Within HSE06 ΔSCF on r2SCAN+rVV10 geometries, a C atom (in C6H18HfN3; bonded to 3 H and N; one of 6 alike) of the adsorbed product of the step O-H* + HfCp(NMe2)3 → O-Hf(NMe2)3* + CpH on α-cristobalite SiO2(101) with 4.9 single silanols per nm² (coverage 0.61 per nm²) (remark: its lab check passed, but had no case like this; the product may have lower forms) is found to have a C 1s binding energy (referenced to the vacuum level of the adsorbate-free surface, calibrated to one measured line) of 290.81 eV.